Simulation summary

Formula & Case & Theory & Remark & Result \\
\hline
Cu (111), bare & dicarbonyl(cyclopentadienyl)cobalt adsorbed on a full inhibitor layer of acetylacetone (enol) (bound by Hacac → C5H7O2* + ½ H2; 2.7 per nm²), lateral cell area: 1.48 nm² & r²SCAN+rVV10 & the inhibitors move aside, over an unknown barrier & shortest cobalt–copper distance, from the molecule to the surface 2.54 Å; shortest carbon–copper distance, from the molecule to the surface 1.94 Å; vertical position of the precursor's Co atom relative to the topmost non-hydrogen atom of the unperturbed layer, positive above -1.4 Å; Bader net charge of the adsorbate -0.53 e \\
clean NiSi(010) (Pnma setting, b the shortest axis) & reaction MoCl5 → MoCl4* + Cl* at a full inhibitor layer of butanethiol (bound by BuSH → C4H9S* + H*; 4.4 per nm²), less one molecule per cell,, lateral cell area: 1.13 nm² & r²SCAN+rVV10 & an unconfirmed saddle; the reference layer relaxed to a lower form; the slab has a lower form & dTS(Mo–Cl), reacting atoms 3.31 Å; dTS(Mo–Si), reacting atoms 3.44 Å; dTS(Cl–Si), reacting atoms 2.94 Å \\
O-precovered Mo(110) (θ = 0.5 ML, threefold hollows, 2×1 structure) & reaction MoO2Cl2 → MoOCl2* + O* at a full inhibitor layer of butanethiol (bound by BuSH → C4H9S* + ½ H2; 5.0 per nm²), less one molecule per cell,, lateral cell area: 1.82 nm² & r²SCAN+rVV10 & not checked against measurements; the inhibitors move aside, over an unknown barrier; the reference layer relaxed to a lower form & reaction energy before product desorption, relative to the separated reactants -1.69 eV \\
amorphous HfO2 with 6.7 OH per nm² & HfCl4 adsorbed on a full inhibitor layer of pinacolborane (bound by HBpin + H* → BC6H12O2* + H2; 3.3 per nm²), 1.19 nm² cell, gas at 10 Pa & transition-state theory on ωB97M-V//r²SCAN+rVV10 & not checked against measurements; one patch of a glass that a learned potential made; with estimated vibrations & lg θeq for molecular adsorption at 250 °C, with no reactions considered -8.6 \\
TiN (100), bare & Mo(CO)6 adsorbed on a full inhibitor layer of 1-octanethiol (bound by OctSH → C8H17S* + ½ H2; 5.6 per nm²), less one molecule per cell,, 1.78 nm² supercell, gas pressure 10 Pa & transition-state theory on r²SCAN+rVV10 & not checked against measurements; its electronic state is in doubt; the reference layer relaxed to a lower form; with estimated vibrations & lg θeq for molecular adsorption at 250 °C, with no reactions considered -9.1 \\
Ru (0001), bare & reaction Ru(tmm)(CO)3 → Ru(tmm)(CO)2* + CO* (Ru(tmm)(CO)3 = tricarbonyl(trimethylenemethane)ruthenium) at a full inhibitor layer of 1,3-diisopropylimidazol-2-ylidene (bound by IiPr → C9H15N2* + ½ H2; 1.9 per nm²), lateral cell area: 1.57 nm² & r²SCAN+rVV10 & not checked against measurements; a higher saddle may lie on the way; a spectator ligand has slipped on or left its metal; from a constrained structure, not a true saddle; the inhibitors move aside, over an unknown barrier & energy of the transition state with respect to the separated reactants 1.08 eV; activation energy Ea referenced to the adsorbed state 1.56 eV; TS energy on the inhibited surface relative to that on the uninhibited surface, each at its best site 5.01 eV \\
θ-TaN(0001) with 1 ML NH on the next-layer N sites & reaction N-H* + Hf(NMe2)4 → N-Hf(NMe2)3* + HNMe2 (Hf(NMe2)4 = tetrakis(dimethylamido)hafnium), lateral cell area: 0.89 nm² & rev-vdW-DF2//r²SCAN+rVV10 & r2SCAN+rVV10 missed its lab check on barriers; crowded by its periodic images; its electronic state is in doubt & energy of the transition state with respect to the separated reactants 0.17 eV \\
Si-H-terminated α-cristobalite SiO2(101) (4.9 groups/nm²) & reaction Si-H* + RuO4 → Si-(RuO4·H)*, lateral cell area: 1.63 nm² & ωB97M-V//r²SCAN+rVV10 & r2SCAN+rVV10 missed its lab check on barriers; a lower, reacted state exists & activation energy Ea referenced to the adsorbed state 0.56 eV \\
Si(100)-(2×1) surface with one NH2 and one H per dimer and all NH2 groups aligned on one side of the row & reaction N-H* + RuO4 → N-RuO3(OH)*, lateral cell area: 1.18 nm² & optB88-vdW//r²SCAN+rVV10 & r2SCAN+rVV10 missed its lab check on barriers & energy of the transition state with respect to the separated reactants 0.27 eV \\
β-Si3N4(0001) with 6.0 OH and 6.0 NH per nm², carrying the product of O-H* + Mo(C6H6)2 → O-Mo(C6H6)(C6H6·H)* & H2 adsorbed, lateral cell area: 1.50 nm² & transition-state theory on optB88-vdW//r²SCAN+rVV10 & not checked against measurements; the slab has a lower form & Ea(molecular desorption, 250 °C) in the Arrhenius rate law 0.02 eV; log10(k_des/s⁻¹) for molecular desorption at 150 °C 12.6; log10(k_des/s⁻¹) for molecular desorption at 250 °C 12.6; log10(k_des/s⁻¹) for molecular desorption at 350 °C 12.6; log10(k_des/s⁻¹) for molecular desorption at 450 °C 12.6 \\
amorphous TiO2 with 4.1 OH per nm², carrying the product of O-H* + Mo(PhEt)2 → O-Mo(PhEt)(PhEt·H)* & reaction Mo(PhEt)(PhEt·H)* + H2 → MoH(PhEt)(PhEt·H)* + H* (with that H on an atom that held the fragment), 1.46 nm² cell, gas at 10 Pa & transition-state theory on optB88-vdW//r²SCAN+rVV10 & not checked against measurements; a lower path may exist; one patch of a glass that a learned potential made; the precursor's own reaction is doubtful; with estimated vibrations & log k (base 10, k in s⁻¹) for the surface reaction from the adsorbed state at 250 °C -1.9 \\
F-terminated amorphous Al2O3 (7.2 F nm⁻²) & methoxo(methyl)bis(methylcyclopentadienyl)hafnium adsorbed, lateral cell area: 2.22 nm² & transition-state theory on r²SCAN+rVV10 & not checked against measurements; one patch of a glass that a learned potential made; the slab has a lower form & Ea(molecular desorption, 250 °C) in the Arrhenius rate law 2.06 eV; log10 A (s⁻¹), molecular desorption, 250 °C 20.6; log10(k_des/s⁻¹) for molecular desorption at 150 °C -4.0; log10(k_des/s⁻¹) for molecular desorption at 250 °C 0.7; log10(k_des/s⁻¹) for molecular desorption at 350 °C 3.9; log10(k_des/s⁻¹) for molecular desorption at 450 °C 6.2 \\
amorphous MoO3 with 4.1 OH per nm² (a model of molybdenum's native oxide) & reaction O-H* + MoO2Cl2 → O-MoO2Cl* + HCl at a full inhibitor layer of pyridine (bound by pyridine → C5H4N* + H*; 2.0 per nm²), less one molecule per cell,, 1.46 nm² cell & optB88-vdW//r²SCAN+rVV10 & not checked against measurements; a lower path may exist; from a constrained structure, not a true saddle; its electronic state is in doubt; one patch of a glass that a learned potential made; the constraint may raise the top & activation energy Ea referenced to the adsorbed state 1.08 eV \\
W (110), bare & reaction [Cl]* + Hf(NMe2)4 → NMe2* + [Cl]Hf(NMe2)3 (Hf(NMe2)4 = tetrakis(dimethylamido)hafnium) at a full inhibitor layer of dichlorodimethylsilane (bound by SiMe2Cl2 → SiC2H6* + 2 Cl*; 2.0 per nm²), 1.48 nm² supercell, gas pressure 10 Pa & transition-state theory on optB88-vdW//r²SCAN+rVV10 & not checked against measurements; from a constrained structure, not a true saddle; with estimated vibrations & log10(net TOF / s⁻¹) at 150 °C, without competing reactions -5.8; log10(net TOF / s⁻¹) at 250 °C, without competing reactions -6.0; log10(net TOF / s⁻¹) at 350 °C, without competing reactions -6.1 \\
model native oxide of W: a-WO3, 4.1 OH nm⁻² & reaction C4H10O3P* + H2 → BuPO3H2 + H* at a full inhibitor layer of butylphosphonic acid (bound by BuPO3H2 + OH* → PC4H10O3* + H2O; 1.4 per nm²), 1.46 nm² supercell, gas pressure 10 Pa & transition-state theory on ωB97M-V//r²SCAN+rVV10 & r2SCAN+rVV10 missed its lab check on layers' densities and losses; a lower path may exist; one patch of a glass that a learned potential made; other bonds change too & log10(net TOF / s⁻¹) at 150 °C, without competing reactions -26.4; log10(net TOF / s⁻¹) at 250 °C, without competing reactions -21.0; log10(net TOF / s⁻¹) at 350 °C, without competing reactions -17.2; log10(net TOF / s⁻¹) at 450 °C, without competing reactions -14.6 \\
H-terminated Si0.5Ge0.5(100)-(2×1) (one H per dimer atom) & reaction Si-H* + SiH3Cl → Si-SiH3* + HCl, 1.22 nm² supercell, gas pressure 10 Pa & transition-state theory on ωB97M-V//r²SCAN+rVV10 & r2SCAN+rVV10 missed its lab check on sticking probabilities; one random arrangement of the alloy; with estimated vibrations & log k (base 10, k in s⁻¹) for the surface reaction from the adsorbed state at 250 °C -6.0 \\